DFT-r2SCAN predicts that V3PdPt4 (space group Pmmm) has a formation energy from the elements of -0.5 eV atom⁻¹.
DFT-r2SCAN predicts that Y4RuIr3 (space group I4/mmm) has a formation energy from the elements of -0.7 eV atom⁻¹.
r²SCAN+rVV10 gives Tl3Pr2TmTe6 (space group C2/m) a formation energy from the elements of -1.2 eV atom⁻¹.
DFT-r2SCAN predicts that SrNi2P4 (space group I4/mmm) has a formation energy from the elements of -0.7 eV atom⁻¹.
DFT-r2SCAN predicts that Tm3Co4Ge13 (space group Pm-3n) has a formation energy from the elements of -0.3 eV atom⁻¹.
DFT-r2SCAN predicts that Hf2RuCu (space group P4/mmm) has a formation energy from the elements of -0.5 eV atom⁻¹.
DFT-r2SCAN gives Pd13Ga2 (space group P-1) a formation energy from the elements of -0.3 eV atom⁻¹.
r²SCAN+rVV10 gives CsCoScTe3 (space group Cmcm) a formation energy from the elements of -1.0 eV atom⁻¹.
r²SCAN+rVV10 predicts that SrPbTe2 (space group R-3m) has a formation energy from the elements of -1.2 eV atom⁻¹.
r²SCAN+rVV10 predicts that Eu3InO (space group Pm-3m) has a formation energy from the elements of -1.6 eV atom⁻¹.
DFT-r2SCAN predicts that YB2C2 (space group I4/mcm) has a formation energy from the elements of -0.5 eV atom⁻¹.
DFT-r2SCAN gives HfIrAu (space group I4mm) a formation energy from the elements of -0.7 eV atom⁻¹.
r²SCAN+rVV10 predicts that KLiNp2Br8 (space group P-1) has a formation energy from the elements of -1.8 eV atom⁻¹.
r²SCAN+rVV10 predicts that Sr3SnN (space group Pm-3m) has a formation energy from the elements of -0.8 eV atom⁻¹.
DFT-r2SCAN gives Sr3IrGa (space group Pmmn) a formation energy from the elements of -0.3 eV atom⁻¹.
r²SCAN+U gives Li4MnSbO6 (space group C2) a formation energy from the elements of -2.1 eV atom⁻¹.
DFT-r2SCAN gives BaAuGe3 (space group I4mm) a formation energy from the elements of -0.5 eV atom⁻¹.
r²SCAN+rVV10 gives C9H16N2O7S (space group P21) a formation energy from the elements of -0.5 eV atom⁻¹.
DFT-r2SCAN predicts that HfZrTiNiPd3As4 (space group Pm) has a formation energy from the elements of -0.8 eV atom⁻¹.
r²SCAN+rVV10 predicts that AuCOCl (space group Cmcm) has a formation energy from the elements of -0.5 eV atom⁻¹.
r²SCAN+rVV10 gives C8H8N8S2Zn (space group P-1) a formation energy from the elements of 0.0 eV atom⁻¹.
r²SCAN+rVV10 predicts that Cu6TaNbTe8 (space group P-4m2) has a formation energy from the elements of -0.3 eV atom⁻¹.
DFT-r2SCAN predicts that ordered Ba0.5Ca0.5Mg0.5Zn0.5 (space group F-43m) has a formation energy from the elements of -0.1 eV atom⁻¹.
DFT-r2SCAN predicts that Mg4Pt5Al (space group P4/mmm) has a formation energy from the elements of -1.0 eV atom⁻¹.